Computed values

(Ba, Zr) co-substituted perovskite CaTiO3 (4 Ba on Ca sites and 4 Zr on Ti sites per 8 formula units) (single SQS, relaxed to zero stress) was studied in r2SCAN+rVV10 (remark: not checked against measurements; the perovskite cell's tilts and polarity may come from its cation order), where its total energy relative to the perovskite end members (0.5 CaTiO3 + 0.5 BaZrO3) equals 290.8 meV per formula unit.